{"compound": "Li8OSe3", "space_group": "Pm-3m", "method": "PBE", "lowest optical phonon at the zone centre (negative if imaginary) [cm⁻¹]": -137.3, "mean electronic relative permittivity": 4.221}
{"compound": "Li2NbO6V", "space_group": "R-3", "system": "using the Li2TaNbO6 cell parameters", "method": "PBE", "bulk modulus [GPa]": 98}